When Ti3VSi2Ge2 (Pmmm) (+0.8% biaxial strain in the (001) plane) is calculated with DFT-PBE (remark: doubtful: the average over energy may be far from the value at the Fermi level itself, and can even change the other way), the D(E) averaged from about 0.2 eV below to about 0.2 eV above EF is 0.679 states/eV per atom. When rhombohedral selenium (R-3, #148) is calculated with DFT (LDA), the bulk modulus B0 is 29 GPa. As measured, Se (hexagonal, P3121) has a bulk modulus of 9.1 GPa (298 K). We ran TPSS on trigonal ordered Ge0.25Si0.75O2 (P3, #143) (remark: doubtful: it includes the strain energy of another functional's geometry) and found that its heat of formation is -2.5 eV/atom. We ran DFT-PBEsol on tetragonal Ba2TiTaO6 (P4/mmm, #123) ((001) biaxial strain, ε = -3%) and found that its D(E) averaged from about 0.2 eV below to about 0.2 eV above EF is 0.203 states/eV per atom, its strain energy is 33.10 meV atom⁻¹ and its mean in-plane normal stress in the tension-positive convention is -14.06 GPa. We ran LAK on La2TiNiO6 (Fm-3m) (remark: doubtful: it includes the strain energy of another functional's geometry) and found that its heat of formation is -3.2 eV/atom. When rhombohedral ZrWN2 (R-3m, #166) is calculated with optB88-vdW, the D(E) averaged from about 0.2 eV below to about 0.2 eV above EF is 0.486 states/eV per atom and the average vF is 6.008 10⁵ m/s. When orthorhombic tungsten trioxide (Cmcm, #63) ([100] axis strained uniaxially by -2%) is calculated with DFT-PBE (remark: doubtful), the hole effective mass mh* harmonically averaged over directions is 1.656 m_0. We ran DFT-PBEsol on SnPbSi2Ge4 (I-4) and found that its cell volume per atom is 25 Å³/atom. When Al3NP2 (P3m1) is calculated with PET-MAD-S 1.6 (machine-learned potential), the cell volume per atom is 17 Å³/atom. We ran PET-OMat-S+D3(BJ) (machine-learned potential) on tetragonal ordered In0.5Ga0.25Al0.25P (P-4m2, #115) and found that its heat of formation is -0.3 eV/atom. We ran MACE-MPA-0 (machine-learned potential) on Mg2GaAl3O8 (Cm) and found that its cell volume per atom is 10 Å³/atom. When monoclinic IrPdNi2Si4 (Pm, #6) is calculated with PET-OMat-S (machine-learned potential), the cell volume per atom is 14 Å³/atom. We ran optB86b-vdW on orthorhombic MnWCoNi (Fmmm, #69) and found that its density of states at the Fermi energy is 1.337 states/eV per atom. We ran EAM (force field) on rhombohedral Fe2PtNi2 (R-3m, #166) and found that its C44 is 42.87 GPa. We ran DFT-PBEsol on MgCd2ZnS4 (P3m1) (P3m1 order with 20% unlike pairs) and found that its energy measured from that of the P3m1 ordering with an unlike-pair fraction of 40% is 0.172 meV atom⁻¹. When rhombohedral cadmium metastannate (R3c, #161) is calculated with SevenNet-0 (machine-learned potential), the bulk modulus B0 is 148 GPa. As measured, CdSnO3 (phase not stated) has a bulk modulus of 185 GPa.